Computed values

GGA-PBEsol predicts that Al3P2As (space group Imm2, #44) (remark: without LO-TO splitting) has a top optical phonon of 431 cm-1.